According to rev-vdW-DF2, the band of the antisymmetric deformation of CH3 bonded to O (4 modes per cell) at the reacting site after the step O-H* + SiPh(OMe)3 → O-SiPh(OMe)2* + MeOH on α-cristobalite SiO2(101) with a single-silanol density of 4.9 nm⁻² (1.6 nm² supercell) (remark: such values missed their lab check in r2SCAN+rVV10; the product may have lower forms) has a harmonic band position averaged over modes with intensities as weights of 1440 cm⁻¹. According to rev-vdW-DF2, the band of the umbrella of CH3 bonded to Ge (one mode per cell) at the reacting site after the step SiH3CH3(g) → SiH3* + CH3* (at the two atoms of one dimer (bare Ge and bare Ge)) on otherwise H-covered Si(001)-2×1 (2.4 nm² cell) (remark: the product may have lower forms) has a harmonic vibrational frequency of 1199 cm⁻¹. At the r²SCAN level, Ca on Hf's site next to interstitial H in monoclinic HfO2 (P21/c) (charge -1, C1 symmetry, local vibrational mode: the 3rd highest of 3, a bend or wag of H across its bond to O) (remark: may lie within the host's longitudinal optical band) shows a harmonic frequency of 835 cm⁻¹. At the GGA-PBEsol level, the band of the symmetric N-H stretch of weakly hydrogen-bonded NH2 bonded to Si (2 modes per cell) at the reacting site before the step N-H* + SiMe3Cl → N-SiMe2Cl* + CH4 on (0001) surface of β-Si3N4 bearing 6.0 NH2 and 6.0 NH per square nanometer (1.5 nm² supercell) (remark: such values missed their lab check in r2SCAN+rVV10) shows a harmonic band position averaged over modes with intensities as weights of 3367 cm⁻¹. At the rev-vdW-DF2 level, the band of the symmetric N-C stretch of CH3 bonded to N (mixed with the rock of CH3 bonded to N; one mode per cell) at the reacting site after the step SiMe3(NMe2) → SiMe3* + NMe2* on α-Al2O3(0001) surface without adsorbates (1.4 nm² supercell) (remark: such values missed their lab check in r2SCAN+rVV10; the product may have lower forms) shows a harmonic vibrational frequency of 967 cm⁻¹.